According to PBEsol, a (100) slab of MgPb₄Se₅ (C2/m) (slab thickness = 12.2 Å) has a γ_surf of 0.44 J/m2.
According to SG4, a (010) slab of ordered Cs₀.₅K₀.₅C (Pnma) (slab thickness = 8.8 Å) (remark: doubtful: it includes the strain energy of another functional's geometry) has a γ_surf of 0.23 J/m2.
According to r2SCAN, a (001) slab of MgRh₄Ge₆ (I4̄2m) (slab thickness = 4.5 Å) has a γ_surf of 1.36 J/m2.
At the SevenNet-0 (machine-learned potential) level, a (100) slab of VW (Cmmm) (slab thickness = 13.8 Å) shows a γ_surf of 4.32 J/m2.
According to PET-OMat-S (machine-learned potential), a (100) slab of TiCoGe (Pnma) (slab thickness = 9.2 Å) has a γ_surf of 1.98 J/m2.
According to PET-OMat-S (machine-learned potential), the (100) surface of Cd4HgS4Te (Imm2) (8.5 Å film) has a γ_surf of 0.25 J/m2.
According to r2SCAN+SOC, a (100) slab of Au₆Ag₂Zn₃ (C2/m) (slab thickness = 13.9 Å) (remark: doubtful: it includes the strain energy of another functional's geometry) has a γ_surf of 1.08 J/m2.
At the PBEsol level, the (100) surface of TiNi8 (I4/mmm) (11.1 Å film) shows a γ_surf of 2.88 J/m2.
According to HSE06, the (101) surface of V5Pt4Ni (P4/mmm) (5.3 Å film) (remark: doubtful: it includes the strain energy of another functional's geometry) has a γ_surf of 2.41 J/m2.
At the SevenNet-l3i5 (machine-learned potential) level, a (010) slab of gadolinium monosilicide (GdSi) (Pnma) (slab thickness = 3.8 Å) shows a γ_surf of 1.09 J/m2.
At the SOGGA level, a (101̄1) slab of Rh₃Sn₄ (R3̄m) (slab thickness = 10.5 Å) (remark: doubtful: it includes the strain energy of another functional's geometry) shows a γ_surf of 1.15 J/m2.
At the SCAN+rVV10 level, a (001) slab of CoAsTe (P2₁3) (slab thickness = 14.8 Å) (remark: doubtful: it includes the strain energy of another functional's geometry) shows a γ_surf of 1.11 J/m2.
According to HSE06, the (110) surface of Hf3TiIn (Cmcm) (8.1 Å film) (remark: doubtful: it includes the strain energy of another functional's geometry) has a γ_surf of 1.84 J/m2.
At the HSE06 level, a (112̄0) slab of Ca₂LaAg₂Ge₂ (R3̄m) (slab thickness = 6.8 Å) (remark: doubtful: it includes the strain energy of another functional's geometry) shows a γ_surf of 0.88 J/m2.
According to PET-MAD-S 1.6 (machine-learned potential), a (101) slab of Nb₅W₄Al (P4/mmm) (slab thickness = 12.7 Å) has a γ_surf of 2.98 J/m2.
According to EAM (force field), a (101) slab of FeCu₂Al₄ (I4/mmm) (slab thickness = 11.5 Å) has a γ_surf of 1.12 J/m2.
At the r2SCAN level, a (112̄0) slab of SrRhZnIn (R3m) (slab thickness = 8.8 Å) shows a γ_surf of 0.89 J/m2.
According to HSEsol+SOC, the (110) surface of LaRhP (I41md) (4.3 Å film) (remark: doubtful: it includes the strain energy of another functional's geometry) has a γ_surf of 1.25 J/m2.
According to MACE-MPA-0 (machine-learned potential), a (112̄0) slab of GdGa₂ (P6/mmm) (slab thickness = 4.2 Å) has a γ_surf of 1.10 J/m2.
According to HSEsol, a (100) slab of SrCuGaSi₂ (I4̄m2) (slab thickness = 8.5 Å) (remark: doubtful: it includes the strain energy of another functional's geometry) has a γ_surf of 0.94 J/m2.
At the HSE06 level, the (100) surface of CaMnSb2 (P4/nmm) (8.6 Å film) (remark: not the ground state; doubtful: it includes the strain energy of another functional's geometry) shows a γ_surf of 0.93 J/m2.
At the PBEsol level, a (100) slab of Ta₃Pd (Cmmm) (slab thickness = 3.4 Å) shows a γ_surf of 2.81 J/m2.
At the PBEsol level, a (100) slab of MnFeAl₂ (I4̄m2) (slab thickness = 7.2 Å) shows a γ_surf of 2.21 J/m2.
According to HSE06, a (100) slab of CaNiCN (P4/nmm) (slab thickness = 8.6 Å) (remark: doubtful: it includes the strain energy of another functional's geometry) has a γ_surf of 1.36 J/m2.
According to r2SCAN, the (010) surface of Y5ZrN6 (C2/m) (5.1 Å film) has a γ_surf of 2.50 J/m2.
At the PBEsol level, the (10-10) surface of Hf2Ni4ZnIn (P-3m1) (10.8 Å film) shows a γ_surf of 2.37 J/m2.
According to r2SCAN, a (001) slab of BiTeS (C2/m) (slab thickness = 11.3 Å) (remark: doubtful: it includes the strain energy of another functional's geometry) has a γ_surf of 0.18 J/m2.
At the PET-OMat-S (machine-learned potential) level, a (100) slab of Hf₈Si (I4/mmm) (slab thickness = 13.9 Å) shows a γ_surf of 1.83 J/m2.
According to PET-OMat-S (machine-learned potential), a (110) slab of TaPd₅Al₄ (P4/mmm) (slab thickness = 4.2 Å) has a γ_surf of 1.38 J/m2.
At the vdW-DF2 level, the (11-20) surface of MgSc2Se (R-3m) (3.6 Å film) (remark: doubtful: it includes the strain energy of another functional's geometry) shows a γ_surf of 0.76 J/m2.
According to r2SCAN+D3(BJ), a (112̄0) slab of Cd₃Zn₂S₂Se₃ (R3m) (slab thickness = 4.1 Å) (remark: doubtful: it includes the strain energy of another functional's geometry) has a γ_surf of 0.41 J/m2.
At the PBEsol level, a (100) slab of Ag₄Cu (P4/nmm) (slab thickness = 5.7 Å) (remark: doubtful: the cells may differ in a second way, such as a distortion that only some of them made, so their differences needn't come from the stated change) shows a γ_surf of 1.26 J/m2.